Simulation summary

PET-OMat-S (machine-learned potential) predicts that CrNb2B2 in P4/mbm has an average volume per atom of 11.6 Å³ per atom.
r2SCAN meta-GGA gives MoWCSi in P3m1 an average volume per atom of 12.5 Å³ per atom.